Simulation summary

Crystal  Space group  System  Functional  Remark  Result
InGaZnO4 (amorphous, low density, 5.24 g/cm³)  -  O atom (bonded to 1 In and 2 Ga at 1.86 to 2.24 Å), pristine structure from quench run 2  r²SCAN with semicore states  such values missed their lab check; a learned potential made the glass  nuclear quadrupole coupling constant C_Q of ¹⁷O 4.04 MHz
bare W(110)  -  RuO4 adsorbed, 1.13 nm² cell  r²SCAN+rVV10  a lower, reacted state exists  Δμ per cell on adsorption (positive for positive end outward) -0.26 e Å; adsorbate-induced work function shift 0.38 eV; ZPE correction to the adsorption energy 0.01 eV; harmonic-limit adsorption entropy at 250 °C, 1 bar -188 J/(mol K)
an O vacancy in amorphous In-Ga-Zn oxide (In:Ga:Zn = 4:1:1)  -  174-atom sample no. 2  HISS + transition-state theory with r²SCAN prefactors  a learned potential made the glass; not checked against measurements; corrected for the glass's own relaxation  log10 of the effective defect diffusivity in cm²/s at 100 °C, Fermi level at the conduction band minimum, including trapping at charge 0 -22.8; log10 of the effective defect diffusivity in cm²/s at 200 °C, Fermi level at the conduction band minimum, including trapping at charge 0 -18.2; log10 of the effective defect diffusivity in cm²/s at 300 °C, Fermi level at the conduction band minimum, including trapping at charge 0 -15.2; log10 of the effective defect diffusivity in cm²/s at 400 °C, Fermi level at the conduction band minimum, including trapping at charge 0 -13.2
scission of surface-bound CNH2 into surface-bound NH2 and a carbon adatom on Ni(111)  -  -  RPBE//rev-vdW-DF2  -  activation energy from the adsorbed reactant 2.02 eV
an N dangling bond (backed by two Si) near the interface of Si3N4 on the polar faces of GaN  -  2.4 Å into the amorphous Si3N4 from interface 2, the N face, (000-1), of GaN against Si3N4, total charge 0, reaction: N-H + H′2 → N-H′ + HH′  DFT (r2SCAN)  one path at one site in one model; an end point may not be fully relaxed; more than one step, with one saddle converged; the path dips below its start; not checked against measurements  forward barrier height 1.14 eV
Cu  Fm-3m  V on Cu's site at the coherent twin boundary on (111)  PBEsol on r²SCAN geometries  not checked against measurements  segregation energy at the site closest to the fault plane (negative = bound) 0.038 eV; minimum segregation energy among sites near the fault, negative if attractive -0.006 eV
α-cristobalite SiO2(101) with 4.9 F per nm²  -  etch step (*O)SiF3 + COF2(g) → *OCOF + SiF4(g) (COF2 breaking the last Si-O back bond; once the site has reacted with 2 HF), 1.63 nm² cell  HSE06-D3(BJ)//r²SCAN+rVV10 with a ωB97M-V cluster correction  r2SCAN+rVV10 missed its lab check on barriers  barrier height ΔE‡ above the adsorbed pre-reaction complex 2.19 eV; ETS (relative to separated reactants) 1.82 eV; reverse barrier height measured from the adsorbed product state 2.11 eV
Cl-covered Ge(001)-2×1  -  reaction H2(g) + Cl* → H* + HCl(g) (exchange with a surface group; the two bonds swap partners) at a surface Ge atom, in-plane supercell area 2.56 nm²  transition-state theory on r²SCAN+rVV10  not checked against measurements  log10 of the rate in s⁻¹ per unoccupied site for gas-phase reactant at 1 Torr crossing the barrier at 300 °C -10.7; log10 of the rate in s⁻¹ per unoccupied site for gas-phase reactant at 1 Torr crossing the barrier at 400 °C -8.4; log10 of the rate in s⁻¹ per unoccupied site for gas-phase reactant at 1 Torr crossing the barrier at 500 °C -6.8